DFT results

GaAlInB₅N₈ in Pm, -2.25% (001) biaxial strain, out-of-plane dimension fixed by GLLB-SC → conduction-band effective mass 0.80 m0
GeSb₂S₄, nanosheet by MS2 (remark: doubtful) → VBM depth below vacuum 6.06 eV
ordered Na₀.₅Li₀.₅NbO₃ in R3, under 6 GPa pressure by GGA-PBEsol → volumetric strain -4.708 %
ordered Zr₀.₁₂₅Ti₀.₈₇₅Si in Amm2, ε_biax = -1.6% in the (100) plane by GGA-PBEsol → lattice parameter a 3.693 Å, lattice constant b 14.71 Å, unit cell dimension c 8.531 Å, D_calc 4.664 g/cm^3, ⟨d_NN⟩ 2.591 Å, minimum distance from Si to its nearest neighbors 2.534 Å
NbWTi₂O₈ (niobium tungsten titanium oxide) in P2/m by GGA-PBEsol → lattice parameter a 4.752 Å, lattice constant b 2.889 Å, unit cell dimension c 9.508 Å, D_calc 6.369 g/cm^3, ⟨d_NN⟩ 1.966 Å, β (conventional cell) 91.70 °
TaNb₂VO₁₀ (tantalum niobium vanadium oxide) in Pm, under 8 GPa pressure by PBE+U → hole effective mass m_h* harmonically averaged over directions 2.185 m0
pyrite-type CdS₂, uniaxial strain ε = +3% along [111] by GGA-PBEsol → cell volume per atom 20.9 Å³ per atom
MnP-type FeP in Pnma, -0.5% biaxial strain in the (001) plane by GGA-PBE → maximum distance from P to its first-shell neighbors 2.596 Å, ε_⊥ (normal to the (001) plane) 0.324 %